Simulation summary

* ScCdInO4 in R3m, +2.4% biaxial strain in the (0001) plane, other dimensions held: SevenNet-l3i5+D3(BJ) (machine-learned potential) strain-induced change in total energy 15.38 meV per atom, mean in-plane stress σ_∥ (positive = tensile) 6.966 GPa
* Pt3In2 in P6_3/mmc, [0001] axis strained by -2.25%, remaining dimensions unchanged: LAK strain-induced change in total energy 5.052 meV per atom, uniaxial stress σ (positive in tension) -3.740 GPa
* ordered TiSi0.75Ge0.25 in P2/m, +2% biaxial strain parallel to (100), zero out-of-plane strain: PET-OMAD-S (machine-learned potential) strain-induced change in total energy 11.60 meV per atom, mean in-plane stress σ_∥ (positive = tensile) 6.259 GPa
* CsScMo2O8 in P-3m1, +1% uniaxial strain along [1-100]: CHGNet 0.3.0 (machine-learned potential) strain-induced change in total energy 0.289 meV per atom, uniaxial stress σ (positive in tension) 0.408 GPa
* Fe2Co2PtNi in P4mm, +3.6% biaxial strain in the (001) plane: SevenNet-0 (machine-learned potential) strain-induced change in total energy 4.251 meV per atom, mean in-plane stress σ_∥ (positive = tensile) 1.170 GPa
* TiSn3S4Se4 in C2/m, [001] axis strained by +2.4%, remaining dimensions unchanged: PET-OMat-S (machine-learned potential) strain-induced change in total energy 3.165 meV per atom, uniaxial stress σ (positive in tension) 1.626 GPa
* Ba2LaCu3O7 in Pmmm, biaxially strained by -1.6% in the (001) plane: PBEsol strain-induced change in total energy 6.503 meV per atom, mean in-plane stress σ_∥ (positive = tensile) -4.685 GPa
* YTlBr4 in Cmmm, [001] axis strained by +2.25%, remaining dimensions unchanged: LDA strain-induced change in total energy 1.913 meV per atom, uniaxial stress σ (positive in tension) 0.853 GPa